Calculated properties

[vdW-DF2] Hf(NEtMe)4 adsorbed on bare Ir(111), molecularly adsorbed at 0.63 per nm²: shortest Hf-Ir bond length between adsorbate and surface = 3.00 Å